Simulation summary

formula	space group	system	method	remark	result
vitreous ZrSiO4	-	reaction Si-O + H2O → Si-OH + H-O of one molecule with one Si-O bond, at one 1.58 Å bond picked as typical, with the attacked Si bonded to 4 O, and the leaving O to 1 Si and 1 Zr at an angle of 140° to the bond	r2SCAN+rVV10	this method missed its lab check on reaction energies; a learned potential made the glass; other bonds change too; the search is unsure in glasses with a metal; the attacked bond doesn't fully break	Gibbs free energy of reaction at 25 °C with each gas at 1 bar 0.91 eV; Gibbs free energy of reaction at 400 °C with each gas at 1 bar 1.56 eV; Gibbs free energy of reaction at 900 °C with each gas at 1 bar 2.37 eV
polar orthorhombic (Pca21) HfO2 with V on 3.12% of the cation sites and N on 1.56% of the anion sites	-	stress-free, one quasi-random Hf31VO63N cell, single domain, axis 1 the long one and 3 along the polarization as counted from fluorite	PBEsol	not checked against measurements	piezoelectric coefficient e33 -1.72 C/m2; piezoelectric coefficient e31 -2.47 C/m2; piezoelectric coefficient e32 -1.94 C/m2; piezoelectric coefficient e15 -0.48 C/m2; piezoelectric coefficient e24 0.56 C/m2
gaseous VCl3(SMe)⁻	-	triplet, anion of: trichloro(methanethiolato)vanadium	ωB97X-D3(BJ)	-	center–ligand internuclear distance R(V–Cl) 2.248 angstrom; V-S internuclear distance 2.271 angstrom; min ∠Cl-V-Cl 110 deg; widest angle at vanadium between two V–Cl bonds 112 deg; minimum Cl-V-S angle 104 deg; max. bond angle Cl-V-S 109 deg
atomic H adsorbed on Mo(110) precovered with 9.1 C per nm²	-	1.75 nm² cell	r2SCAN+rVV10//rev-vdW-DF2	the same calculation in rev-vdW-DF2 missed its lab check on clean surfaces; the surface itself rearranges; the layer rearranges into a lower form than its reference; may include a further rebuilding of the surface; the clean surface's cell may differ in width	ΔE_ads relative to the clean surface (positive = weaker adsorption) -0.60 eV
monoclinic hafnia	P2_1/c	lead dopant on a hafnium site (Pb_Hf), in its lowest form at each charge	HSEsol	the supercell may bias an open shell's anisotropy; not checked against measurements	slope of defect formation energy vs. (001) biaxial tensile strain, charge state +1, Fermi level at VBM -78 meV/%; dE_f/dε (uniaxial stress ∥ [100], tensile ε > 0, q = +1, EF = E_VBM) -4 meV/%
adsorbate-free W (110) facet	-	surface W atom (bonded to H and 10 W; level with the adsorbate-free surface's top heavy atom; one of 2 alike) beside reacted HexSH (split into C6H13S (on W) and H (on W)), coverage 0.88 per nm²	PBEsol ΔSCF on r2SCAN+rVV10 geometries	its lab check passed, but had no case like this; other products may be lower	Fermi-referenced W 4f7/2 XPS binding energy calibrated to a single measured peak 31.20 eV; tungsten 4f7/2 core-electron binding energy shift (ΔCEBE) from the same level in the substrate -0.19 eV
aqueous conversion of [Ti(HCO3)(OH)3(H2O)2] (distorted octahedral, singlet, ligand bound by 1 O, protonated at O) to [TiO(HCO3)(OH)(H2O)2] (square pyramidal, singlet, ligand bound by 1 O, protonated at O)	-	balanced by liquid water; ligand, in any protonation state: carbonate	PBE0-D3(BJ)/SMD//B3LYP-D4 with no outer waters	not checked against measurements	standard free energy change ΔG° at 25 °C 8.2 kJ/mol
Ti(C2H5)Br3_ad → Ti(C2H4)Br3_ad + H_ad on Al-terminated γ-TiAl (110)	-	-	r2SCAN+rVV10//rev-vdW-DF2	the same calculation in rev-vdW-DF2 missed its lab check; the slab's lower magnetic state isn't used; further bonds break past the saddle	activation energy (Ea) relative to the adsorbed reactant state 0.97 eV
an adlayer of Me-amd on Ni-terminated δ-Ni2Si(100) (axes b < a < c)	-	1.57 nm² cell, Me-amd: N,N'-dimethylacetamidinate	r2SCAN+rVV10//rev-vdW-DF2	not checked against measurements	average formation energy ΔE_form per adsorbed species at 0.6 adsorbates/nm², with gaseous CH4, NH3 and H2 as references 3.25 eV; average formation energy ΔE_form per adsorbed species at 1.3 adsorbates/nm², with gaseous CH4, NH3 and H2 as references 3.24 eV; average formation energy ΔE_form per adsorbed species at 1.9 adsorbates/nm², with gaseous CH4, NH3 and H2 as references 3.25 eV; average formation energy ΔE_form per adsorbed species at 2.5 adsorbates/nm², with gaseous CH4, NH3 and H2 as references 3.24 eV; average formation energy ΔE_form per adsorbed species at 3.2 adsorbates/nm², with gaseous CH4, NH3 and H2 as references 3.34 eV; average formation energy ΔE_form per adsorbed species at 3.8 adsorbates/nm², with gaseous CH4, NH3 and H2 as references 3.44 eV
polar orthorhombic ZrO2 (Pca2₁) with N on 6.25% of anion sites, charge-compensated by vacancies on 3.12% of O sites	-	stress-free, Zr32O58N4 cell, single domain, axis 1 the long one and 3 along the polarization as counted from fluorite	HSE06	not checked against measurements; the polar phase is strongly distorted; a more distorted form of the stress-free polar phase is lower	piezoelectric coefficient e33 -0.20 C/m2; piezoelectric coefficient e31 -0.76 C/m2; piezoelectric coefficient e32 -0.85 C/m2; piezoelectric coefficient e15 0.04 C/m2; piezoelectric coefficient e24 0.93 C/m2
SnNbS2	P6_3/mmc	r2SCAN structure	r2SCAN + SOC + Boltzmann transport with a constant mean free path	the same calculation in r2SCAN missed its lab check; the mean Hall coefficient's sign depends on the scattering that is assumed; so anisotropic that a polycrystal's value can lie far from the mean	1/(e·abs(mean RH)) at 295 K 1.45 ×10²² cm⁻³; μ_Hall/ℓ (T = 295 K, MFP ℓ in nm) 1.82 cm² V⁻¹ s⁻¹
amorphous Al2O3 surface with an OH density of 7.2 nm⁻²	-	reaction Mo(CO)6 → Mo(CO)5* + CO at a full inhibitor layer of 1-octanethiol (bound by OctSH + OH* → C8H17S* + H2O; 4.5 per nm²), less one molecule per cell,, 1.11 nm² cell	HSE06-D3(BJ)//r2SCAN+rVV10	not checked against measurements; from a constrained structure, not a true saddle; one patch of a glass that a learned potential made; the slab has a lower form	apparent activation energy relative to the separated reactants 4.12 eV; activation energy from the adsorbed state 4.63 eV
gas-phase reaction e + InH(OH) → OH⁺ + InH + 2e	-	-	PBE0-D3(BJ)//ωB97X-D3(BJ)	not checked against measurements	thermochemical threshold at 0 K 15.35 eV
rutile TiO2 with 1 Hf for Ti in 8 formula units	-	(110) film clamped to the lattice of IrO2, space group Imm2, the ideal rutile cell's axes a ≤ b, single domain at 0 K and fixed strain	PBEsol	the same calculation in r2SCAN+rVV10 missed its lab check; functionals give different space groups; for one orientation of the dopants; the cell is polar, so this may be a frozen ferroelectric's response; undoped rutile TiO2 comes out much too soft	mean static dielectric constant ε0 195; static relative permittivity along the film normal 195; static dielectric constant along a 253; total (electronic + ionic) dielectric constant along b 253; static εr along c 78.5
aqueous reaction Si(OH)2F-OH + H3PO4 (Si-O bond cleavage)	-	3 further explicit waters, etchant at 1 mol/L, associative path	ωB97M-V/C-PCM//B3LYP-D4	this method missed its lab check; the change with temperature is unreliable	log₁₀(k_TST/s⁻¹) per bond (80 °C, [etchant] = 1 M) 5.4; log₁₀(k_TST/s⁻¹) per bond (160 °C, [etchant] = 1 M) 4.9
adsorbed NH2 on the (111) surface of nickel	-	0.85 nm² cell	RPBE//rev-vdW-DF2	not checked against measurements; lies above a mixture of thinner and denser layers in rev-vdW-DF2	mean formation energy per adsorbate at 10.6 per nm², against NH3(g) and H2(g) 0.59 eV
diffusion of subsurface O toward the Co/Si-terminated CoSi(100) surface	-	1.3 O atoms/nm², from its most stable site 2.15 to 4.3 Å deep to that up to 2.15 Å deep	RPBE + harmonic transition-state theory on rescaled rev-vdW-DF2 geometries and vibrations	not checked against measurements; a lower route may have been missed	rate constant at 200 °C expressed as log₁₀(k/s⁻¹) 5.3; rate constant at 300 °C expressed as log₁₀(k/s⁻¹) 6.7; rate constant at 400 °C expressed as log₁₀(k/s⁻¹) 7.7
gas-phase reaction AuMe3(py) → AuMe3 + pyridine	-	py: pyridine	a collision-limit estimate on CCSD(T)//PBE0-D3(BJ)	not checked against measurements	log10 of an upper bound on the high-pressure rate constant in s⁻¹ at 200 °C 5.4; log10 of an upper bound on the high-pressure rate constant in s⁻¹ at 300 °C 7.8; log10 of an upper bound on the high-pressure rate constant in s⁻¹ at 400 °C 9.5
Ge(111) whose outermost Ge atoms each hold one H	-	reaction Ge-H* + Hf(NMe2)4 → Ge-Hf(NMe2)3* + HNMe2 (ligand exchange on a hydrogen-ended surface), 1.25 nm² cell	r2SCAN+rVV10	-	transition-state interatomic distance of the H–N bond made in the reaction 1.47 angstrom; transition-state interatomic distance of the Hf–Ge bond made in the reaction 4.76 angstrom; transition-state interatomic distance of the Ge–H bond broken in the reaction 1.75 angstrom; transition-state interatomic distance of the Hf–N bond broken in the reaction 2.14 angstrom; lower bound on the imaginary vibrational wavenumber of the transition state 760 1/cm
cleavage of the Si–C bond in SiF3-CH2SiH3 (model cluster for SiC or SiCO) by aqueous HF2⁻	-	3 further explicit waters, etchant at 1 mol/L, associative path	ωB97M-V/SMD//B3LYP-D4	this method missed its lab check; the change with temperature is unreliable	Gibbs free energy barrier at 80 °C (largest rise from the reactants or any preceding minimum) 113.4 kJ/mol; log₁₀(k_TST/s⁻¹) per bond (80 °C, [etchant] = 1 M) -3.9
dried a-SiO2 with strained, exposed Si sites and 1.4 free OH/nm²	-	reaction [C6H6N]* + Ru(tmm)(CO)3 → [C6H6N]Ru(tmm)(CO)2* + CO (Ru(tmm)(CO)3 = tricarbonyl(trimethylenemethane)ruthenium) at a full inhibitor layer of aniline (bound by aniline → C6H6N* + H*; 1.4 per nm²), less one molecule per cell,, 1.45 nm² cell, gas at 10 Pa	transition-state theory on r2SCAN+rVV10	not checked against measurements; an unconfirmed saddle; one patch of a glass that a learned potential made; the slab has a lower form; with estimated vibrations	log10 A (s⁻¹), reaction from the adsorbed state, 250 °C 12.5; log10 of the rate constant from the adsorbed state in s⁻¹ at 250 °C -7.1
cubic yttria	-	carbon dopant on an oxygen site (C_O)	r²SCAN	the spin is unsure	μ_C in the PAW sphere at defect charge state q = +3 0.36 μ_B; μ_C in the PAW sphere at defect charge state q = +2 0.68 μ_B; μ_C in the PAW sphere at defect charge state q = 0 0.78 μ_B; μ_C in the PAW sphere at defect charge state q = -1 0.37 μ_B
a-SiCN:H (39 at.% H, Si36N22C28H54)	-	reaction Si-N + H2 → Si-H + H-N of one molecule with one Si-N bond, at one 1.75 Å bond picked for a low transition state, with the attacked Si bonded to 2 N and 2 C, and the leaving N to 1 H and 2 Si at angles of 108° and 115° to the bond	PBE0-D3(BJ) on r2SCAN+rVV10 geometries	the glass is a bond-switching model; the highest of 2 saddles; the attacked bond doesn't fully break	computed gamma-point energy gap of the simulation cell at the TS geometry 4.83 eV
an isolated pair of neutral Be and Mn atoms	-	lowest electronic state found, spin-unrestricted	scalar-relativistic MP2	less sure, as one determinant describes the pair poorly; unlike r2SCAN's	Nα − Nβ at R = 1.6 Å 5